cubic SrMn7O12, (001) biaxial strain, ε = -2%; DFT-PBEsol; net magnetic moment: 1.32 μB/atom
SmSF (P4/nmm); vdW-DF2; net magnetic moment: 1.67 μB/atom
SrMoF6 (Fm-3m); MS-B86bl; net magnetic moment: 0.25 μB/atom
MoTlOF2 (P4/mmm); DFT-PBEsol (remark: doubtful); net magnetic moment: 0.04 μB/atom
Re2VS4Te2 (P3m1); optB88-vdW; net magnetic moment: 0.10 μB/atom
TiHf2VO8 (C222), on the lattice of TiHf2NbO8; DFT-PBEsol; net magnetic moment: 0.08 μB/atom
LaCoNb2O7Br (P4/mmm), (001) biaxial strain, ε = -1.5%; TASK; net magnetic moment: 0.25 μB/atom
Cr4Fe (I4/m); r²SCAN-L; net magnetic moment: 0.42 μB/atom